| Crystal | Symmetry | Case | Method | Remark | Magnetic moment [μB/atom] |
|---|---|---|---|---|---|
| Cr2Fe3O8 | Cmce | - | PBE+U | - | 0.77 |
| Mn-Co-Sn compound MnCoSn4 | I422, no. 97 | +1.5% biaxial strain in the (110) plane | GGA-PBE | doubtful | 0.00 |